Simulation summary

When the product complex of the gas-phase protolysis Rh(C2H4)2(acac) + HI → Rh(C2H4)2I + Hacac (singlet; Hacac: acetylacetone (enol), acac: acetylacetonate) is calculated with r2SCAN-D4//ωB97X-D3(BJ) (remark: not checked against measurements), the relative enthalpy ΔH at 298 K (isolated reactants taken as zero) is -59.9 kJ mol⁻¹. We ran ωB97M-V//ωB97X-D3(BJ) on the product complex of the gas-phase protolysis Cu(P(CH3)3)(acac) + HCl → Cu(P(CH3)3)Cl + Hacac (singlet; Hacac: acetylacetone (enol), acac: acetylacetonate) (remark: not checked against measurements) and found that its relative enthalpy ΔH at 298 K (isolated reactants taken as zero) is -87.0 kJ mol⁻¹. We ran PBE0-D3(BJ)//ωB97X-D3(BJ) on the product complex (PC) for the ligand exchange RuOF4(g) + Zn(C2H5)2(g) → RuO(C2H5)F3(g) + Zn(C2H5)F(g) (singlet state) (remark: not checked against measurements) and found that its relative enthalpy ΔH at 298 K (isolated reactants taken as zero) is -253.7 kJ mol⁻¹. We ran PBE0-D3(BJ)//ωB97X-D3(BJ) on the product complex of the gas-phase abstraction SiH3N(CH3)2 + O → SiH3N(CH2)(CH3) + OH (triplet) (remark: not checked against measurements) and found that its relative enthalpy ΔH at 298 K (isolated reactants taken as zero) is -75.0 kJ mol⁻¹. We ran ωB97M-V//ωB97X-D3(BJ) on the reactant complex of the gas-phase oxidative addition Rh(EtCp)(CO) + HI → RhH(EtCp)I(CO) (singlet state) (remark: not checked against measurements) and found that its relative enthalpy ΔH at 298 K (isolated reactants taken as zero) is -92.9 kJ mol⁻¹. When the reactant complex of the gas-phase abstraction Cu(dmap)2 + CH3 → Cu(CH3N(CH3)CHCH(CH3)O)(dmap) + CH4 (singlet; dmap: 1-dimethylamino-2-propoxide) is calculated with r2SCAN-D4//ωB97X-D3(BJ) (remark: not checked against measurements), the relative enthalpy ΔH at 298 K (isolated reactants taken as zero) is -55.3 kJ mol⁻¹. We ran ωB97M-V//ωB97X-D3(BJ) on the intermediate complex on the reactant side of the transition state for the gas-phase insertion ReCl5 + SiCl2 → Re(SiCl3)Cl4 (S = 1) (remark: not checked against measurements; strong spin-orbit coupling is left out) and found that its relative enthalpy ΔH at 298 K (isolated reactants taken as zero) is -45.4 kJ mol⁻¹. When the reactant complex of the gas-phase protolysis Hf(NH2)2F2 + NH3 → Hf(NH2)3F + HF (singlet) is calculated with PW6B95-D3(BJ)//ωB97X-D3(BJ) (remark: not checked against measurements), the relative enthalpy ΔH at 298 K (isolated reactants taken as zero) is -73.1 kJ mol⁻¹. When the product complex of the gas-phase protolysis MgCp2 + HCl → MgCpCl + CpH (singlet state) is calculated with ωB97M-V//ωB97X-D3(BJ) (remark: not checked against measurements), the relative enthalpy ΔH at 298 K (isolated reactants taken as zero) is -82.6 kJ mol⁻¹. We ran PBE0-D3(BJ)//ωB97X-D3(BJ) on an intermediate formed when TaH(CH3)2Cl2 undergoes gas-phase ligand exchange with AlH3 to yield TaH2(CH3)Cl2 and AlH2(CH3) (singlet, with both the reactant and the product bonds) (remark: not checked against measurements) and found that its relative enthalpy ΔH at 298 K (isolated reactants taken as zero) is -99.5 kJ mol⁻¹. When the product complex (PC) for the ligand exchange TaH(CH3O)4(g) + AlH3(g) → TaH2(CH3O)3(g) + AlH2(CH3O)(g) (singlet state) is calculated with PBE0-D3(BJ)//ωB97X-D3(BJ) (remark: not checked against measurements), the relative enthalpy ΔH at 298 K (isolated reactants taken as zero) is -156.0 kJ mol⁻¹. We ran PW6B95-D3(BJ)//ωB97X-D3(BJ) on the product complex of the gas-phase reaction Ta(N(CH3)2)5 + Si2H6 → Ta(N(CH3)2)4(SiH3) + SiH3N(CH3)2 (silylation) (singlet state) (remark: not checked against measurements) and found that its relative enthalpy ΔH at 298 K (isolated reactants taken as zero) is -2.3 kJ mol⁻¹. When the entrance-channel complex of the gas-phase InCl3 + SiH2I2 → InCl2I + SiH2ClI exchange reaction (singlet state) is calculated with PW6B95-D3(BJ)//ωB97X-D3(BJ) (remark: not checked against measurements), the relative enthalpy ΔH at 298 K (isolated reactants taken as zero) is -46.0 kJ mol⁻¹. When an intermediate of the gas-phase reaction Ru(C2H5)Cp(CO)2 + Si(OH)(OSiH3)3 → Ru(C2H5)(OH)(CO)2 + Si(OSiH3)3(cyclo[CHCHCHCHCH]) (singlet, with both the old and the new bonds; second reactant: a molecular model of a lone silanol; surface modeled: silica) is calculated with PBE0-D3(BJ)//ωB97X-D3(BJ) (remark: not checked against measurements), the relative enthalpy ΔH at 298 K (isolated reactants taken as zero) is 122.0 kJ mol⁻¹. When the pre-abstraction complex for Al(C2H5)3 + CF3 → Al(C2H4)(C2H5)2 + CHF3 (gas phase) (2S+1 = 2) is calculated with ωB97M-V//ωB97X-D3(BJ) (remark: not checked against measurements), the relative enthalpy ΔH at 298 K (isolated reactants taken as zero) is -11.5 kJ mol⁻¹. When the intermediate complex on the reactant side of the transition state for the gas-phase insertion BBr3 + SiHCl → BBr2SiHBrCl (singlet state) is calculated with PBE0-D3(BJ)//ωB97X-D3(BJ) (remark: not checked against measurements), the relative enthalpy ΔH at 298 K (isolated reactants taken as zero) is -99.8 kJ mol⁻¹. We ran PW6B95-D3(BJ)//ωB97X-D3(BJ) on an intermediate of the gas-phase ligand exchange W((CH3)3CN)2(N(CH3)2)2 + BH3 → WH((CH3)3CN)2(N(CH3)2) + BH2N(CH3)2 (singlet, with both the reactant and the product bonds) (remark: not checked against measurements) and found that its relative enthalpy ΔH at 298 K (isolated reactants taken as zero) is -159.9 kJ mol⁻¹. We ran ωB97M-V//ωB97X-D3(BJ) on the entrance-channel complex of gas-phase protonolysis, MoOCl3 + CH3CH(CH3)OH → MoO(CH3CH(CH3)O)Cl2 + HCl (2S+1 = 2) (remark: not checked against measurements) and found that its relative enthalpy ΔH at 298 K (isolated reactants taken as zero) is -112.3 kJ mol⁻¹. When the product complex (PC) for the ligand exchange MoO2I2(g) + Al(C2H5)3(g) → MoO2(C2H5)I(g) + Al(C2H5)2I(g) (singlet state) is calculated with r2SCAN-D4//ωB97X-D3(BJ) (remark: not checked against measurements), the relative enthalpy ΔH at 298 K (isolated reactants taken as zero) is -147.5 kJ mol⁻¹. We ran r2SCAN-D4//ωB97X-D3(BJ) on the product complex for the gas-phase protonolysis reaction InHCl2 + H2 → InH2Cl + HCl (singlet state) (remark: not checked against measurements) and found that its relative enthalpy ΔH at 298 K (isolated reactants taken as zero) is 67.6 kJ mol⁻¹. When an intermediate of the gas-phase ligand exchange Ta(N(CH3)2)5 + SiH2Cl2 → TaH(N(CH3)2)4 + SiHCl2N(CH3)2 (singlet, with both the reactant and the product bonds) is calculated with PW6B95-D3(BJ)//ωB97X-D3(BJ) (remark: not checked against measurements), the relative enthalpy ΔH at 298 K (isolated reactants taken as zero) is -33.0 kJ mol⁻¹. When the product complex of the gas-phase ligand exchange Sc(N(CH3)2)3 + Al(CH3)3 → Sc(N(CH3)2)2(CH3) + Al(N(CH3)2)(CH3)2 (singlet state) is calculated with PW6B95-D3(BJ)//ωB97X-D3(BJ) (remark: not checked against measurements), the relative enthalpy ΔH at 298 K (isolated reactants taken as zero) is -222.6 kJ mol⁻¹. When the product complex (PC) for the ligand exchange BCl2CH2CH3(g) + Zn(C2H5)2(g) → BCl(CH2CH3)2(g) + Zn(C2H5)Cl(g) (singlet state) is calculated with PW6B95-D3(BJ)//ωB97X-D3(BJ) (remark: not checked against measurements), the relative enthalpy ΔH at 298 K (isolated reactants taken as zero) is -132.5 kJ mol⁻¹. We ran r2SCAN-D4//ωB97X-D3(BJ) on the product complex of the gas-phase reaction MoH2Cp2 + SiH(NH2)3 → MoH3Cp + Si(NH2)3(cyclo[CHCHCHCHCH]) (singlet; second reactant: a molecular model of a hydride on nitride; surface modeled: silicon nitride) (remark: not checked against measurements) and found that its relative enthalpy ΔH at 298 K (isolated reactants taken as zero) is 54.7 kJ mol⁻¹.